{"formula": "amorphous Al2O3-SiO2-CaO (molar ratio 62.6:27.6:9.8)", "xc": "r²SCAN", "remark": "a learned potential made the glass", "static dielectric constant": 7.704}
{"formula": "amorphous ZrO2-La2O3-HfO2-Nb2O5 (molar ratio 48.4:18.5:24.2:8.9)", "xc": "r²SCAN", "remark": "a learned potential made the glass", "static dielectric constant": 22.636}